Cs3Ag2SrBr9 (P-3m1) was studied in r2SCAN+rVV10, where its reflectance (450 nm) equals 4 %, its reflectance (550 nm) equals 3 %, its reflectance (633 nm) equals 23 % and its reflectance (650 nm) equals 21 %. Within DFT (r2SCAN), MgNi2Si (Pnma) is found to have a reflectance (450 nm) of 45 %, a reflectance (550 nm) of 51 %, a reflectance (633 nm) of 56 % and a reflectance (650 nm) of 57 %. Within DFT (r2SCAN), Y$_6$PdSe$_5$ (C2/m) is found to have a reflectance (450 nm) of 21 %, a reflectance (550 nm) of 36 %, a reflectance (633 nm) of 53 % and a reflectance (650 nm) of 54 %. V$_2$MnIr (F$\bar{4}$3m) was studied in DFT (r2SCAN), where its reflectance (450 nm) equals 60 %, its reflectance (550 nm) equals 62 %, its reflectance (633 nm) equals 60 % and its reflectance (650 nm) equals 59 %. Y3PdAu2In3 (P-62m) was studied in DFT (r2SCAN), where its reflectance (450 nm) equals 48 %, its reflectance (550 nm) equals 54 %, its reflectance (633 nm) equals 53 % and its reflectance (650 nm) equals 54 %. Within DFT (r2SCAN), Ni2Au3Zn4 (C2/m) is found to have a reflectance (450 nm) of 56 %, a reflectance (550 nm) of 56 %, a reflectance (633 nm) of 62 % and a reflectance (650 nm) of 63 %. CaPtSb (P$\bar{6}$m2) was studied in DFT (r2SCAN), where its reflectance (450 nm) equals 38 %, its reflectance (550 nm) equals 39 %, its reflectance (633 nm) equals 36 % and its reflectance (650 nm) equals 35 %. Within DFT (r2SCAN), Hf$_2$RhIrGe$_2$ (Pmc2$_1$) is found to have a reflectance (450 nm) of 45 %, a reflectance (550 nm) of 50 %, a reflectance (633 nm) of 53 % and a reflectance (650 nm) of 52 %. LaRhPtIn (P$\bar{6}$m2) was studied in DFT (r2SCAN), where its reflectance (450 nm) equals 51 %, its reflectance (550 nm) equals 52 %, its reflectance (633 nm) equals 53 % and its reflectance (650 nm) equals 52 %. CaCu$_4$Al$_2$ (I4/mmm) was studied in DFT (r2SCAN), where its reflectance (450 nm) equals 57 %, its reflectance (550 nm) equals 51 %, its reflectance (633 nm) equals 66 % and its reflectance (650 nm) equals 67 %. Within DFT (r2SCAN), TiPdZn (I4mm) is found to have a reflectance (450 nm) of 43 %, a reflectance (550 nm) of 48 %, a reflectance (633 nm) of 53 % and a reflectance (650 nm) of 54 %. Within DFT (r2SCAN), CaZrNi$_2$As$_2$ (P6$_3$/mmc) is found to have a reflectance (450 nm) of 37 %, a reflectance (550 nm) of 41 %, a reflectance (633 nm) of 44 % and a reflectance (650 nm) of 46 %. Within DFT (r2SCAN), Co$_2$Ga (I4/mmm) is found to have a reflectance (450 nm) of 43 %, a reflectance (550 nm) of 52 %, a reflectance (633 nm) of 59 % and a reflectance (650 nm) of 58 %. Within DFT (r2SCAN), Y2PdPt (P21/m) is found to have a reflectance (450 nm) of 46 %, a reflectance (550 nm) of 47 %, a reflectance (633 nm) of 47 % and a reflectance (650 nm) of 46 %. Within DFT (r2SCAN), La$_4$NiIn$_{12}$ (Im$\bar{3}$m) is found to have a reflectance (450 nm) of 64 %, a reflectance (550 nm) of 69 %, a reflectance (633 nm) of 69 % and a reflectance (650 nm) of 69 %. Within DFT (r2SCAN), PaPdSi (P3m1) is found to have a reflectance (450 nm) of 51 %, a reflectance (550 nm) of 49 %, a reflectance (633 nm) of 58 % and a reflectance (650 nm) of 57 %.